We ran DFT (r2SCAN) on orthorhombic Co5Al7 in Amm2, no. 38 ([100], [010] shear strain component = +3%) and found that its density of electronic states g(E) within roughly 0.4 eV on either side of the Fermi level is 0.715 states/eV per atom, its DOS spin polarization near EF is -34.14 % and its highest spin moment of any atom is 1.252 μB.
We ran optPBE-vdW on rhombohedral Zr2Ti2W3N7 in R3m, no. 160 (cell parameters taken from Zr2Ti2Cr3N7) and found that its density of electronic states g(E) within roughly 0.4 eV on either side of the Fermi level is 0.435 states/eV per atom.